Calculated properties

## Ba2SrPt (Pnna), (010) face, terminated by half a plane of Sr over Ba
DFT-r2SCAN results
direction-averaged surface stress (tensile positive): 0.1 N/m

## Cd5TeSe4 (P3m1), (11-20) surface, ending in Cd5TeSe4 over Cd5TeSe4
r²SCAN+rVV10 results
direction-averaged surface stress (tensile positive): 0.3 N/m

## CaAgPO4 (Cmcm), (010) surface, ending in half a plane of O over Ag
DFT-r2SCAN results
direction-averaged surface stress (tensile positive): 1.9 N/m

## corundum-type In2S3, (0001) face, terminated by In over 3 S
DFT-r2SCAN results
direction-averaged surface stress (tensile positive): 0.1 N/m

## Rb3Cu2Cl7 (Ccce), (110) face, terminated by Cl (out of RbCl2) over RbCl (out of RbCl2) and Cl
r²SCAN+rVV10 results
direction-averaged surface stress (tensile positive): 0.2 N/m

## Co2C (Pnnm), (110) face, terminated by Co over Co and 2 C
DFT-r2SCAN results
direction-averaged surface stress (tensile positive): 2.5 N/m

## La6As3PS2 (C2/m), (11-2) face, terminated by La6As3PS2 over La6As3PS2
r²SCAN+rVV10 results
direction-averaged surface stress (tensile positive): 1.1 N/m

## L21 Ni2TaGa, (100) face, terminated by half a plane of Ni over TaGa
DFT-r2SCAN results
direction-averaged surface stress (tensile positive): 3.2 N/m